Calculated properties

| Formula | System | Theory | Remark | s-channel spin population in the atom's projector augmented-wave sphere [electrons] | p contribution to the atom's net spin in its projector augmented-wave (PAW) sphere [electrons] |
|---|---|---|---|---|---|
| amorphous phase of InGaZnO4 (270 K/ps quench) | O atom (neighbours Ga at 1.82 Å (which has 3 O), Zn at 2.07 Å (4 O), Zn at 2.12 Å (5 O), In at 2.38 Å (6 O); 2.65 Å from the defect) at an O vacancy (charge +1; the missing O was bonded to 2 Ga and 1 Zn; nearest metals Ga at 1.8 Å, Ga at 2.0 Å, Zn at 2.5 Å, Zn at 3.1 Å and In at 3.3 Å) | HSE06 on r2SCAN geometries | a learned potential made the glass; this form is never the stable one in HSE06 | 0.005 | 0.078 |